rev-vdW-DF2 gives the reaction MoCp2* → Mo(Cp)* + (Cp)* on Mo(111) a TS Mo···C distance (bond cleavage) of 3.13 angstrom, a ν‡ (magnitude of the imaginary frequency, fixed slab) of 97 cm⁻¹, a net atomic Bader charges summed over the adsorbate in the transition state of -1.49 e and a ZPE(TS) − ZPE(reactant state) of -0.11 eV.